Calculated properties

With r2SCAN+D3(BJ), we obtain for a nanosheet of MoReS₄ [C2/m] (1 layer) a nearest-neighbor distance averaged over all atoms of 2.355 Å, a thickness d from the bottommost to the topmost atom of 3.446 Å, a unit-cell parameter a of 6.458 Å and a length of lattice vector b of 11.29 Å.